Simulation summary

optB86b-vdW gives a bilayer of GaSe-type GaInS2 (S-Ga-In-S from the bottom) on GaSe-type GaInS2 (S-In-Ga-S from the bottom) in AbbA BccB stacking (stacking written from the bottom layer up, anion sites capitalized) (remark: not checked against measurements) an energy of the valence band top measured from the vacuum level above of -6.430 eV and a conduction band edge with respect to the vacuum level above the slab of -4.918 eV.
r2SCAN on r2SCAN+rVV10 geometries predicts that one H2O molecule in vitreous Y2Si2O7 (guest in the most stable position of one cell, its centre 2.55 Å from the nearest atom of the empty glass, nearest guest–host pair H–O at 1.66 Å) (remark: not checked against measurements; a learned potential made the glass; for the intact gas, which may also react with the glass) has an energy of solution from the gas phase (negative if energetically favourable) of -0.98 eV.
r2SCAN+rVV10//rev-vdW-DF2 predicts that the surface reaction Si2H6* + I* ⟶ SiH3SiH2* + HI* over Si-terminated Mo3Si(110) with 5.9 nm⁻² of preadsorbed I (A = 1.35 nm²) (remark: the same calculation in rev-vdW-DF2 missed its lab check on clean surfaces' barriers; the barrier may be too high, as the path starts above the reactants' lowest state; the layer rearranges into a higher form than its reference, and a lower one may exist; it binds differently on the clean surface) has a TS energy shift, covered minus clean surface, gas-referenced of 2.76 eV.
RPBE on r2SCAN geometries predicts that V on Ir's site in amorphous Ir45Ta55 (mean over sites) (remark: not checked against measurements; a learned potential made the glass; only 2 sites gave a value; sites were chosen for an easy hop of the host's atom) has a solute–vacancy binding energy for an adjacent Ir vacancy (positive = attraction) of -0.35 eV.